DFT results

1. TbYVC2 [Pnma, no. 62]: DFT (PBE) formation energy per atom -0.31 eV/atom
2. SnSi4C5 [Imm2, no. 44]: PET-OMAD-S (machine-learned potential) formation energy per atom -0.01 eV/atom
3. YCoAgB2 [I-4m2, no. 119]: PET-OMat-S (machine-learned potential) formation energy per atom -0.08 eV/atom
4. NaNiMo2O8 [P2/c]: PBE+U formation energy per atom -1.83 eV/atom